When the recoil ejection of Al from the surface of aluminum (111) (clean starting surface, added oxygen coverage 14.5 nm⁻²) (kick along the outward normal to the Al atom, which has 9 Al-Al and 3 Al-O bonds to the surface and lies 0.72 Å below the highest atom, 0.83 nm² cell at 0 K, one trajectory after a recoil of 10.19 eV) is calculated with r2SCAN molecular dynamics, the kinetic energy of the Al along the normal (at 53.35 fs) is 2.62 eV, the kinetic energy of the Al along the normal (at 64.4 fs) is 1.88 eV, the kinetic energy of the Al along the normal (at 81 fs) is 0.98 eV and the kinetic energy of the Al along the normal (at 102 fs) is 0.73 eV.